Formula & System & Functional & Remark & Result \\
\hline
reaction Me-amd* → CH3NC(CH3)NCH2* + H* on Ru(10-15) precovered with 3.0 O per nm² & 1.35 nm² cell, Me-amd: N,N'-dimethylacetamidinate & harmonic transition-state theory on rev-vdW-DF2 & this method missed its lab check on clean surfaces' barriers & log10 k_fwd (s⁻¹) at 200 °C 8.6; log10 k_fwd (s⁻¹) at 300 °C 9.4; log10 k_fwd (s⁻¹) at 400 °C 9.9; log10(k_rev/s⁻¹) at 300 °C, per site at unit coverages 8.3 \\
the reaction Rh(hfac)(CO)2* → Rh(CF3C(O)CC(CF3)O)(CO)2* + H* on Rh(211) precovered with 5.6 Al per nm² & 1.78 nm² cell, hfac: hexafluoroacetylacetonate & harmonic transition-state theory on RPBE//rev-vdW-DF2 & it may split as it lands; the barrier may be too low, as DFT didn't follow the whole path; may be too fast, as any rise to the separated fragments isn't counted & log10 k_fwd (s⁻¹) at 200 °C -11.0; log10 k_fwd (s⁻¹) at 300 °C -6.7; log10 k_fwd (s⁻¹) at 400 °C -3.6 \\
step Al(CH₃)₃* + ZrBr₄* → Al(CH₃)₃Br* + ZrBr₃* on ZrAl₃(110) (D0_23 structure, Al-terminated) & - & harmonic transition-state theory on rev-vdW-DF2 & this method missed its lab check on barriers; close to its periodic image, so may depend on the cell's size & log10 of the forward reaction rate per site in s⁻¹ at unit coverages and 200 °C -4.1; log10 of the forward reaction rate per site in s⁻¹ at unit coverages and 300 °C -1.1; log10 of the forward reaction rate per site in s⁻¹ at unit coverages and 400 °C 1.0; log10(k_rev/s⁻¹) at 300 °C, per site at unit coverages 5.2 \\
reaction MoH(EtCp)* → MoH* + (EtCp)* on Mo(110) & - & harmonic transition-state theory on RPBE//rev-vdW-DF2 & an adsorbate's ring lies on the surface, and has nearly left its metal; the saddle has no imaginary mode on a rigid slab & log10 k_fwd (s⁻¹) at 200 °C 9.9; log10 k_fwd (s⁻¹) at 300 °C 10.5; log10 k_fwd (s⁻¹) at 400 °C 10.8 \\